{"formula": "L12 FePd3", "sg": "No. 221", "case": "Bi_Fe, sublattice concentration 1/8", "xc": "MS-PBEl", "remark": "doubtful: it includes the strain energy of another functional's geometry", "substitution energy [eV]": -0.07}
{"formula": "CoPt3", "sg": "No. 47", "case": "(110) facet, thickness t = 6.6 Å", "xc": "vdW-DF", "work function [eV]": 5.38}
{"formula": "Sr2GeF8", "sg": "No. 12", "xc": "DFT (PBEsol)", "cell volume per atom [Å^3/atom]": 14.7}
{"formula": "RbScTe2", "sg": "No. 166", "case": "(11-20) facet, thickness t = 8.5 Å", "xc": "HISS", "remark": "doubtful: it includes the strain energy of another functional's geometry", "specific surface energy [J m-2]": 0.37}
{"formula": "Cs2KMoBrCl5", "sg": "No. 107", "xc": "revTPSS", "calculated electronic band gap [eV]": 0.59}
{"formula": "ordered In0.5Ga0.5Sb", "sg": "No. 31", "xc": "DFT (r2SCAN)", "cell volume per atom [Å^3/atom]": 31.9}
{"formula": "Mg4Zn4S5Se3", "sg": "No. 156", "case": "Cu_Zn (site 4 of 4), sublattice concentration 1/12", "xc": "PET-OMat-S+D3(BJ) (machine-learned potential)", "substitution energy [eV]": 1.52}
{"formula": "Y6TaNbO14", "sg": "C2", "xc": "SCAN", "remark": "doubtful: it includes the strain energy of another functional's geometry", "Y3TaO7–Y3NbO7 mixing energy (C2221 endmembers as reference) [meV/atom]": 0.066}
{"formula": "IrRh3", "sg": "No. 221", "case": "(111) facet, thickness t = 4.4 Å", "xc": "DFT (r2SCAN)", "specific surface energy [J m-2]": 2.30}
{"formula": "LaIrGe", "sg": "No. 198", "case": "(001) facet, thickness t = 6.5 Å", "xc": "HSEsol+SOC", "work function [eV]": 3.55}
{"formula": "ordered Mg0.25Cd0.75S", "sg": "No. 215", "xc": "TM", "cell volume per atom [Å^3/atom]": 24.4}
{"formula": "Mg2GaPN4", "sg": "No. 31", "xc": "DFT (r2SCAN)", "shear modulus (VRH average) [GPa]": 90.58, "Young's modulus (Voigt–Reuss–Hill average) [GPa]": 230.9, "isotropic Poisson ratio (VRH)": 0.275, "vL (polycrystal) [km s⁻¹]": 8.667, "S-wave velocity of the polycrystalline material [km s⁻¹]": 4.830, "Debye temperature (elastic) [K]": 720.5}
{"formula": "ZrNbNiSi2", "sg": "No. 12", "xc": "PET-OMat-S (machine-learned potential)", "shear modulus (VRH average) [GPa]": 95.60, "Young's modulus (Voigt–Reuss–Hill average) [GPa]": 241.9, "isotropic Poisson ratio (VRH)": 0.265, "vL (polycrystal) [km s⁻¹]": 6.781, "S-wave velocity of the polycrystalline material [km s⁻¹]": 3.833, "Debye temperature (elastic) [K]": 511.7}
{"formula": "YRhPt2", "sg": "No. 123", "case": "neutral Y_i, 32-atom host supercell, chemical potentials taken from the elemental phases", "xc": "DFT (r2SCAN)", "remark": "doubtful: the cell, or its vacuum, may be too small for this result", "defect formation enthalpy ΔHf [eV]": 1.98}
{"formula": "Ru2Rh2NiAl5", "case": "(110)-cut slab, thickness ≈ 8 Å", "xc": "vdW-DF3-opt1", "work function [eV]": 4.94}
{"formula": "hexagonal MgB2", "case": "Re_Mg, sublattice concentration 1/24", "xc": "AM05", "density of states within about 0.4 eV of the Fermi energy [states/eV per atom]": 0.226}
{"formula": "trirutile-type MgBi2O6", "case": "W_Bi, sublattice concentration 1/8", "xc": "r²SCAN+D3(BJ)-ATM", "substitution energy [eV]": -5.50}
{"formula": "CdCl2", "sg": "R-3m", "case": "sheet, 2 layers", "xc": "r²SCAN+D3(BJ)", "cleavage energy Ecl [J m-2]": 0.20}
{"formula": "ordered Nb3Se0.5S0.5", "sg": "No. 200", "xc": "DFT (r2SCAN)", "cell volume per atom [Å^3/atom]": 16.6}
{"formula": "Pb4CdTe5", "case": "(100)-cut slab, ~8 Å slab cut parallel to the {322} planes of the cubic parent structure", "xc": "WC", "valence band maximum below the vacuum level [eV]": 4.52}
{"formula": "PdZrAs2", "sg": "No. 129", "case": "(100) facet, thickness t = 13.5 Å", "xc": "DFT (r2SCAN)", "calculated electronic band gap [eV]": 0.00}
{"formula": "B2 ScRu", "sg": "Pm-3m", "xc": "LAK", "density of states within about 0.4 eV of the Fermi energy [states/eV per atom]": 0.829}
{"formula": "Hf6ReW2Pt3", "sg": "No. 65", "xc": "DFT (r2SCAN)", "density [g/cm^3]": 17.04, "average nearest-neighbor distance ⟨dNN⟩ [Å]": 2.842, "lattice constant a [Å]": 4.712, "b-axis length [Å]": 14.13, "lattice parameter c [Å]": 6.470, "mean bond length at the Re site for 8-fold coordination [Å]": 2.831}
{"formula": "Ca2BiSbO6", "sg": "No. 148", "case": "As_Sb, sublattice concentration 1/4", "xc": "DFT (r2SCAN)", "lattice constant a [Å]": 5.850, "lattice parameter c [Å]": 13.95, "mean dopant-site bond length (CN = 6) [Å]": 1.876, "change in average atomic volume [%]": -2.115}
{"formula": "HfTiTa2Ge2", "sg": "No. 107", "xc": "DFT (r2SCAN)", "formation energy [eV per atom]": -0.56}
{"formula": "InGaN2", "sg": "Pmc21", "case": "(010) surface, 11.6 Å film", "xc": "hybrid DFT (HSE06)", "specific surface energy [J m-2]": 1.54}
{"formula": "GaAlSSe2", "sg": "Cc", "case": "(010) surface, 11.5 Å film", "xc": "PBEsol+D3(BJ)", "remark": "doubtful: it includes the strain energy of another functional's geometry", "specific surface energy [J m-2]": 0.62}
{"formula": "W2V2S5Te3", "sg": "No. 156", "case": "neutral Va_Te (site 2 of 3), 36-atom host supercell, chemical potentials taken from the elemental phases", "xc": "SevenNet-l3i5 (machine-learned potential)", "remark": "doubtful: it includes the strain energy of another functional's geometry", "defect formation enthalpy ΔHf [eV]": 1.23}
{"formula": "Ba2CaMgGe2", "sg": "No. 26", "xc": "PET-OMAD-S (machine-learned potential)", "S-wave velocity of the polycrystalline material [km s⁻¹]": 2.166, "Debye temperature (elastic) [K]": 230.6}
{"formula": "ScInCrWO8", "sg": "P3m1", "xc": "DFT (PBEsol)", "formation energy [eV per atom]": -2.19}
{"formula": "Mg3Cd2ZnS6", "sg": "P3m1", "case": "neutral H interstitial, 48-atom cell, from the pure elements", "xc": "GAM", "remark": "doubtful: it includes the strain energy of another functional's geometry", "defect formation enthalpy ΔHf [eV]": 2.38}
{"formula": "Ag11CuSn3Sb", "sg": "Pmm2", "case": "neutral Ag vacancy (site 6 of 6), 32-atom cell, from the pure elements", "xc": "DFT (r2SCAN)", "defect formation enthalpy ΔHf [eV]": 0.41}